Computed values

[GW (G0W0@PBE)] AlSb [F-43m], +3% uniaxial strain along [001]: theoretical E_g = 1.56 eV; vs observed: unstrained AlSb (sphalerite, F-43m): band gap = 1.58 eV (300 K, indirect)
[HSE06@PBE] B1 SrS, at 1 GPa: theoretical E_g = 3.44 eV; vs observed: SrS (rock salt, Fm-3m) at ambient pressure: band gap = 4.3 eV (indirect)